{"compound": "Nb₄VO₁₂", "space_group": "No. 1", "method": "r²SCAN+U", "C45 [GPa]": 0.3, "C46 [GPa]": -4.9, "C56 [GPa]": -4.6}
{"compound": "Ba₄Ag₅Au₂", "space_group": "No. 10", "method": "r²SCAN", "heat of formation [eV atom⁻¹]": -0.39}
{"compound": "Sr2SnBi2", "space_group": "Immm", "method": "r²SCAN+rVV10", "calculated energy gap [eV]": 0.00}
{"compound": "CaYO(BO₃)", "space_group": "No. 62", "method": "r²SCAN + spin-orbit coupling", "r2SCAN+SOC band gap [eV]": 4.95}
{"compound": "VSnSb", "space_group": "No. 70", "method": "r²SCAN", "bulk elastic modulus [GPa]": 73}
{"compound": "PbAlAtO₆", "space_group": "No. 149", "method": "HSE06", "calculated direct band gap [eV]": 1.59, "calculated fundamental gap including spin–orbit effects [eV]": 1.31, "calculated direct band gap with SOC [eV]": 1.61}
{"compound": "MnRh3Zn4", "space_group": "P4/mmm", "method": "r²SCAN", "Mn 3d orbital occupancy per atom": 5.7, "occupied Mn 3d band center relative to the Fermi level [eV]": -3.30, "Rh 4d orbital occupancy per atom": 8.7, "occupied Rh 4d band center relative to the Fermi level [eV]": -2.09, "Zn 3d orbital occupancy per atom": 10, "occupied Zn 3d band center relative to the Fermi level [eV]": -7.06}
{"compound": "Ca2Rh3O8", "space_group": "C2/m", "method": "r²SCAN", "energy above hull (E_hull) [meV atom⁻¹]": 17, "cohesive energy per atom [eV atom⁻¹]": 5.00, "ρ_calc [g cm⁻³]": 5.22}